First-principles data

1. bare CoSi2(111), ending in a Si-Co-Si trilayer, surface Co atom (bonded to 7 Si, and to Ti of the adsorbate; 0.4 Å below the adsorbate-free surface's top heavy atom) beside intact adsorbed TiCl4, coverage 0.91 per nm²: PBEsol ΔSCF on r2SCAN+rVV10 geometries (remark: its lab check passed, but had no case like this; at best metastable, as a reacted form is lower) Co 2p3/2 core-level shift with respect to the substrate line 0.19 eV